Compound & Symmetry & Case & experiment & Functional & Remark & Result \\
\hline
O4 Ta1 Ti1 & Cmmm & - & - & SevenNet-l3i5 (machine-learned potential) & - & relative energy E$_{rel}$ (reference: Cmc21 structure) -122.8 meV per atom \\
Ge1 Si2 & P3m1 & -2.4% biaxial strain in the (11-20) plane & - & PET-OMAD-S (machine-learned potential) & without LO-TO splitting & highest optical phonon frequency at Γ 499 cm^-1 \\
Al1 N4 Sc2 Y1 & R$\bar{3}$m & - & - & DFT-r2SCAN & - & enthalpy of formation -1.8 eV atom⁻¹ \\
ZrNBr (zirconium nitride bromide) & - & 2D sheet, on the lattice of ZrNCl & - & GLLB-SC & - & computed minimum direct band gap 3.569 eV \\
Fe3Si & Fm-3m & - & saturation moment per atom 1.2 μB (DO3, extrapolated to 0 K) & DFT (LDA) & - & magnetic moment per atom 1.3 Bohr magnetons per atom \\
Hf1 O4 Sn1 & P2$_{1}$/c & - & - & MACE-MPA-0 (machine-learned potential) & - & relative energy E$_{rel}$ (reference: R$\bar{3}$m structure) -118.7 meV per atom \\
alpha-sodium aluminate & - & -2.4% biaxial strain in the (0001) plane & - & DFT-PBE & doubtful & m$_{h}$* (harmonic average over directions) 1.035 mₑ \\
Ge1 Mo1 Si1 & I4mm & - & - & DFT-PBEsol & - & V/N 14 Å³/atom \\
Ca2 O6 Sn1 Ti1 & Fm$\bar{3}$m & - & - & AM05 & - & computed minimum direct band gap 3.200 eV \\
In2 Ni1 & I4/mmm & - & - & SevenNet-0 (machine-learned potential) & - & lowest optical-branch frequency at the BZ center (negative for an imaginary mode) 49.52 cm^-1 \\
Bi1 Sb1 Se3 & Immm & - & - & DFT-r2SCAN & - & N(E) within ~0.2 eV of E$_{F}$ 0.427 states/eV per atom \\
Ba2 O6 S1 Sr1 & Fm$\bar{3}$m & - & - & PBE0@PBE & - & computed band gap E$_{g}$ 6.4 eV \\